Computed values

- Zn2In2N2SO [Pm]: DFT (PBEsol) B0 109 GPa
- SrHfSb2 [R-3m]: MACE-MPA-0 (machine-learned potential) B0 52 GPa